Simulation summary

HfSn2Se6, sheet | r²SCAN | ionization energy 6.23 eV
ordered GaSe$_{0.5}$S$_{0.5}$, two-dimensional (2D) nanosheet | GGA-PBEsol (remark: doubtful) | ionization energy 5.95 eV
zirconium dioxide (ZrO$_2$), two-dimensional (2D) nanosheet | GGA-PBEsol | ionization energy 7.90 eV
ordered PbS$_{0.5}$Se$_{0.5}$, two-dimensional (2D) nanosheet, +0.8% biaxial strain in its plane | r²SCAN (remark: doubtful) | ionization energy 4.61 eV
ScAlCl$_6$ (scandium aluminum chloride), two-dimensional (2D) nanosheet, +0.75% biaxial strain in its plane | LDA | ionization energy 8.24 eV
SnInSbTe$_4$, two-dimensional (2D) nanosheet | GGA-PBEsol (remark: doubtful) | ionization energy 5.12 eV
ordered SnSe$_{0.5}$Te$_{0.5}$, two-dimensional (2D) nanosheet, +2.4% biaxial strain in its plane | r²SCAN | ionization energy 4.52 eV
Hg$_6$TeS$_3$Se$_2$, two-dimensional (2D) nanosheet, +0.8% biaxial strain in its plane | LDA (remark: doubtful) | ionization energy 5.57 eV
As2Se3, sheet, +1.2% biaxial strain in its plane | HSE06@PBE | ionization energy 5.45 eV
magnesium chloride (MgCl$_2$), two-dimensional (2D) nanosheet | HSE | ionization energy 9.23 eV
ordered Hf$_{0.25}$Zr$_{0.25}$Ti$_{0.5}$Se$_2$, two-dimensional (2D) nanosheet, +0.5% uniaxial strain in its plane, at right angles to a shortest lattice vector | r²SCAN | ionization energy 5.67 eV
ScSbSe$_3$, two-dimensional (2D) nanosheet, -0.8% biaxial strain in its plane | GGA-PBEsol (remark: doubtful) | ionization energy 6.16 eV